Calculated properties

Compound & Space group & Theory & Remark & E_form [eV/atom] & measured \\
\hline
Pt8Nb3Ta & No. 71 & vdW-DF & doubtful: it includes the strain energy of another functional's geometry & -0.68 & - \\
AlNiFe2C & No. 123 & MS-PBEl & - & -0.14 & - \\
Zr4FeAl2O & P-3m1 & GGA-PBEsol & - & -0.79 & - \\
PbCs2Cl5Br & No. 107 & HSE & - & -1.39 & - \\
In3PAs2 & No. 164 & r2SCAN+D3(BJ) & doubtful: it includes the strain energy of another functional's geometry & -0.15 & - \\
Hg3BeSe2Te2 & No. 25 & AM05 & - & -0.22 & - \\
RhCs3O4 & No. 139 & MACE-MPA-0 (machine-learned potential) & - & -1.18 & - \\
Sb3Al5PAs7 & No. 6 & SCAN+rVV10 & doubtful: it includes the strain energy of another functional's geometry & -0.16 & - \\
Ga2In3Sc2N7 & No. 107 & DFT-LDA & doubtful: it includes the strain energy of another functional's geometry & -0.92 & - \\
NpP2 & No. 129 & PET-OMat-S (machine-learned potential) & - & -0.71 & - \\
Y3P2 & No. 166 & RPA@r2SCAN & - & -1.42 & - \\
IrLu5LaS2 & No. 38 & HSE & doubtful: it includes the strain energy of another functional's geometry & -0.91 & - \\
WO3 & R-3c & GGA-PBEsol & - & -2.16 & WO3 (yellow, P21/c): formation enthalpy = -840 kJ/mol (298 K) \\
BiRbS2 & No. 160 & HSE & - & -0.78 & - \\
VCo4Ge6 & I-42m & r²SCAN & - & -0.06 & - \\
Y4SiO8 & C2/m & r²SCAN & - & -3.52 & - \\
AlAgSTe & No. 24 & WC & doubtful: it includes the strain energy of another functional's geometry & -0.51 & - \\
Sc4SeS2 & No. 166 & r2SCAN+rVV10 & - & -1.81 & - \\
NaKRbSb & No. 187 & GGA-PBEsol & - & -0.42 & - \\
Y3In4Al2 & C2/m & MS0 & doubtful: it includes the strain energy of another functional's geometry & -0.55 & - \\
Al4GaN2As3 & No. 119 & GGA-PBEsol & - & -0.42 & - \\
BiAsSe3 & R3m & RPA@r2SCAN & - & -0.21 & - \\
Co5Rh3 & No. 119 & PET-OMat-S (machine-learned potential) & - & 0.06 & - \\
Ru2MoNb3 & No. 123 & GAM & - & -0.22 & - \\